Computed values

HSE06@PBE predicts that O4SiSn (Pc, No. 7) (uniaxial ε_[010] = +3%, ε_⊥ = 0) has a calculated smallest valence-to-conduction band gap at the same k-point of 5.162 eV.